Computed values

solution-phase reaction H₂O + SiH(OH)(GeH₃)(SiH₃) → Si(OH)₂(GeH₃)(SiH₃) + H₂ (solvent: water), undissociated species, c = 1 mol/L, pure H2O as implicit solvent only | LC-ωPBE-D3(BJ)/SMD//B3LYP-D4 (remark: checked against only a few measurements) | reaction Gibbs energy Δ_rG at 25 °C: -71.3 kJ mol⁻¹
cubic GaAs [F4̄3m, No. 216], Y_Ga at the (111) intrinsic stacking fault, 0 charge state, referenced to the corresponding site in the bulk | PBEsol on rescaled r2SCAN geometries (VASP) (remark: not checked against measurements) | relative energy of the site with local hexagonal stacking 0.4 Å from the fault midplane on the cation-face side: -0.189 eV | relative defect energy ΔE at a hexagonal (h) site 2.9 Å from the fault mid-plane towards the anion-polar face: -0.086 eV
the gas-phase reaction Ru(C2H5)Cp(CO)2 + cyclo[CH2SiH2CH2SiH2] → Ru(CH2SiH2CH2SiH2CH2CH3)Cp(CO)2, second reactant: a molecular model of a carbosilane ring of two Si; surface modeled: a low-k organosilicate | PBE0-D3(BJ)//ωB97X-D3(BJ) (remark: not checked against measurements; part of the path wasn't followed, so the barrier may be higher) | TS enthalpy at 298 K relative to separated reactants (singlet pathway, step 2 of 2): 174.1 kJ mol⁻¹
α-quartz SiO₂ [P3₂21, No. 154], P_Si–Ge_Si pair, charge +1, C1 symmetry, atom: the defect's P, with 4 O as neighbours | r2SCAN | Einstein wavenumber ν̃_E in the stiffest direction with the remaining atoms held fixed: 778 cm^-1 | Einstein wavenumber along the intermediate principal axis (all other atoms fixed): 759 cm^-1 | Einstein wavenumber along the softest principal axis (all other atoms fixed): 744 cm^-1
reaction TaI₅(gas) + 13/4 SiH₃CH₃(gas) ⟶ TaSi₂(solid) + 5/4 SiI₄(gas) + 13/4 H₂(gas) + 13/4 CH₄(gas) | r2SCAN+rVV10//rev-vdW-DF2 (remark: this method missed its lab check, putting depositions too far uphill) | reaction energy (electronic): -2.54 eV | free energy change of the reaction at 200 °C, 1 bar of each gas: -4.06 eV | free energy change of the reaction at 300 °C, 1 bar of each gas: -4.38 eV | free energy change of the reaction at 400 °C, 1 bar of each gas: -4.71 eV
bare RuAl(110) surface, P atom (bonded to 3 Cl, and to Ru of the surface) of intact adsorbed PCl3, surface coverage 1.00 nm⁻² | PBEsol ΔSCF on r2SCAN+rVV10 geometries (remark: not checked against measurements; at best metastable, as a reacted form is lower) | XPS chemical shift of P 2p3/2 vs. P bonded to 3 Cl in PCl₃(g) (adsorbate-free surface work function added): -3.44 eV
Al_ad on Ru(0001) | optB88-vdW//rev-vdW-DF2 (remark: the same calculation in rev-vdW-DF2 missed its lab check) | formation energy against Al(s): -0.88 eV
[Fe(CN)(H₂O)₅]²⁺ + CN⁻ = [Fe(CN)₂(H₂O)₄]⁺ + H₂O (aqueous), ligand, in any protonation state: cyanide | ωB97M-V/SMD//B3LYP-D4 with no outer waters (remark: this method missed its lab check; the method's mean absolute error on like measurements is 8.1 log units) | log stability constant (log₁₀ K) at 25 °C: 11.7 | ΔG° of reaction at 25 °C: -66.8 kJ mol⁻¹